First-principles data

| crystal | space group | system | method | mean electron mobility transverse to the applied stress at 300 K [cm²/(V s)] |
|---|---|---|---|---|
| GeC (germanium carbide) | R-3m | uniaxial strain ε = -1.2% along [0001] | PBEsol on HSE06 bands with spin–orbit coupling | 353.5 |
| AlBAs2 | P-4m2 | +0.5% uniaxial strain along [100] | PBEsol on HSE06 bands with spin–orbit coupling | 175.3 |